Calculations on B2H6 adsorbate on a clean GaN(10-10) substrate (molecular adsorbate, areal density 1.01 nm⁻²) with ωB97M-V//r²SCAN+rVV10 (remark: not checked against measurements; at best metastable, as a reacted form is lower in r2SCAN+rVV10) yield an adsorption energy (negative if bound) of -0.66 eV.